WMoC in P-3m1, neutral vacancy on the carbon sublattice (VC), 24-atom cell by HISS => near-Fermi-level density of states (DOS, window half-width ≈ 0.4 eV) 0.350 states/eV per atom
Ga4N3As in Cm by r2SCAN+SOC => near-Fermi-level density of states (DOS, window half-width ≈ 0.4 eV) 0.053 states/eV per atom